Computed values

Task: estimate the MACE-MPA-0 (machine-learned potential) result for tantalum niobium nitride (Ta4Nb2N3) [Cm].
Answer: cell volume per atom 13.6 A^3/atom

Q: What does PBE give for SnSiO4 [C2]?
A: The cell volume per atom is 19.4 A^3/atom.